Calculated properties

LaRhAsO in #129 by r²SCAN => formation energy -2.18 eV per atom
Li2FeO4 in #70 by r²SCAN+U => formation energy -1.35 eV per atom